Task: estimate the DFT (PBEsol) result for RuIr2Si2 (P-3m1).
Answer: bulk modulus 256 GPa

Q: What does r2SCAN meta-GGA give for orthorhombic Fe<sub>2</sub>Ru<sub>4</sub>Si<sub>3</sub>Ti<sub>3</sub> (Imm2)?
A: The bulk modulus is 258 GPa.

Q: What does MACE-MPA-0 (machine-learned potential) give for triclinic ordered LaSe<sub>0.75</sub>S<sub>1.25</sub> (P1)?
A: The bulk modulus is 70 GPa.

Q: What does PET-OMat-S (machine-learned potential) give for orthorhombic Mo<sub>6</sub>Ta<sub>5</sub>W (Immm)?
A: The bulk modulus is 232 GPa.

Task: estimate the DFT (PBEsol) result for V4GaGeC2 (P-6m2).
Answer: bulk modulus 196 GPa

Q: What does MACE-MPA-0 (machine-learned potential) give for hexagonal Co<sub>2</sub>Hf<sub>3</sub>Zn<sub>3</sub> (P-62m)?
A: The bulk modulus is 122 GPa.

Task: estimate the PET-MAD-S 1.6 (machine-learned potential) result for monoclinic ordered Hf<sub>0.875</sub>Ti<sub>0.125</sub>C (C2/m).
Answer: bulk modulus 222 GPa

Task: estimate the HSE06 hybrid DFT result for CdSnO3 (R3c).
Answer: bulk modulus 178 GPa
In experiments on CdSnO3 (phase not stated), the bulk modulus is 185 GPa.

Task: estimate the DFT (PBEsol) result for tetragonal Al<sub>4</sub>CoNi<sub>5</sub>Ta<sub>2</sub> (I4/mmm).
Answer: bulk modulus 195 GPa

Task: estimate the rigid-ion Morse (force field) result for orthorhombic O<sub>3</sub>SnZn (Pnc2).
Answer: bulk modulus 157 GPa

Q: What does PET-OMat-S (machine-learned potential) give for rhombohedral Au<sub>2</sub>Mg<sub>4</sub>Ni (R-3m)?
A: The bulk modulus is 67 GPa.

Task: estimate the r2SCAN meta-GGA result for tetragonal MoP<sub>2</sub>Ti<sub>2</sub> (P4/mbm).
Answer: bulk modulus 180 GPa

Q: What does PET-OMat-S (machine-learned potential) give for monoclinic ordered AgCd<sub>0.5</sub>Hg<sub>1.5</sub>AlS<sub>4</sub> (C2)?
A: The bulk modulus is 46 GPa.

Task: estimate the MACE-MPA-0 (machine-learned potential) result for monoclinic ClCs<sub>2</sub>HO (P2<sub>1</sub>/m).
Answer: bulk modulus 13 GPa

Q: What does DFT (PBEsol) give for orthorhombic Br<sub>3</sub>ClMgRb<sub>2</sub> (Immm)?
A: The bulk modulus is 20 GPa.

Task: estimate the DFT (PBEsol) result for hexagonal AuC<sub>2</sub>Nb<sub>4</sub>Si (P-6m2).
Answer: bulk modulus 216 GPa

Q: What does DFT (PBEsol) give for orthorhombic Re<sub>3</sub>Ti<sub>5</sub> (Pmm2)?
A: The bulk modulus is 187 GPa.

Task: estimate the HSE06 hybrid DFT result for Ag4Al3 (R3).
Answer: bulk modulus 91 GPa

Task: estimate the PET-OMat-S (machine-learned potential) result for orthorhombic Ag<sub>2</sub>Cu<sub>7</sub> (Immm).
Answer: bulk modulus 123 GPa

Task: estimate the SevenNet-0 (machine-learned potential) result for monoclinic Hf<sub>2</sub>ScZn<sub>9</sub> (C2/m).
Answer: bulk modulus 96 GPa

Task: estimate the PET-MAD-S 1.6 (machine-learned potential) result for orthorhombic Ag<sub>2</sub>Au<sub>3</sub>In (Pmmn).
Answer: bulk modulus 95 GPa

Q: What does DFT (PBEsol) give for tetragonal ordered Hg<sub>0.5</sub>Zn<sub>0.5</sub>SnSb<sub>2</sub> (I-4)?
A: The bulk modulus is 45 GPa.

Task: estimate the SevenNet-0 (machine-learned potential) result for rhombohedral ordered PbSnS<sub>1.5</sub>Se<sub>0.5</sub> (R-3m).
Answer: bulk modulus 50 GPa

Q: What does PET-OMat-S (machine-learned potential) give for hexagonal CrIr<sub>2</sub> (P-62m)?
A: The bulk modulus is 321 GPa.

Task: estimate the PET-OMAD-S (machine-learned potential) result for orthorhombic IrRh<sub>5</sub>W<sub>2</sub> (Amm2).
Answer: bulk modulus 304 GPa

Task: estimate the PET-OMAD-S (machine-learned potential) result for monoclinic ordered ZnP<sub>0.5</sub>Sb<sub>0.25</sub>As<sub>1.25</sub> (Cm).
Answer: bulk modulus 64 GPa

Q: What does DFT (PBEsol) give for tetragonal Nb<sub>5</sub>W<sub>4</sub> (I4/mmm)?
A: The bulk modulus is 237 GPa.

Task: estimate the Stillinger-Weber (force field) result for trigonal STe<sub>5</sub>Zn<sub>6</sub> (P31m).
Answer: bulk modulus 66 GPa

Task: estimate the WC result for cubic FNa<sub>3</sub>Te (Pm-3m).
Answer: bulk modulus 30 GPa

Q: What does DFT (PBEsol) give for monoclinic Co<sub>2</sub>Fe<sub>8</sub>Si (C2/m)?
A: The bulk modulus is 213 GPa.

Q: What does PET-OMAD-S (machine-learned potential) give for GeC3 (P-4m2)?
A: The bulk modulus is 263 GPa.

Q: What does rVV10 give for trigonal PtS<sub>8</sub>Se<sub>2</sub>Sn<sub>4</sub> (P3m1)?
A: The bulk modulus is 39 GPa.